[DFT-r2SCAN] (100) monoclinic NbWGe2Si2 surface (space group C2/m), 8.1 Å thick: mean nearest-neighbour distance = 2.576 angstrom, slab thickness between the outermost nuclei = 6.769 angstrom, shortest interatomic distance = 2.506 angstrom
[DFT-r2SCAN] (010) monoclinic Co2AgCu2Al5 surface (space group Cm), 4.0 Å thick: mean nearest-neighbour distance = 2.413 angstrom, slab thickness between the outermost nuclei = 3.164 angstrom, shortest interatomic distance = 2.292 angstrom
[DFT-r2SCAN] LaIrGe2 (space group Cmcm), (001) surface, 6.6 Å film: mean nearest-neighbour distance = 2.640 angstrom, slab thickness between the outermost nuclei = 4.544 angstrom, shortest interatomic distance = 2.425 angstrom
[DFT-r2SCAN] (100) tetragonal YNbSi surface (space group P4/nmm), 7.9 Å thick: mean nearest-neighbour distance = 2.748 angstrom, slab thickness between the outermost nuclei = 6.045 angstrom, shortest interatomic distance = 2.639 angstrom